First-principles data

- Ni0.746Ir0.254 [Fm-3m, #225], substitutionally disordered alloy: DFT (r2SCAN) mean separation between nearest-neighbor nickel atoms 2.53 angstrom, average nickel–iridium nearest-neighbour (NN) separation 2.56 angstrom, mean separation between nearest-neighbor iridium atoms 2.60 angstrom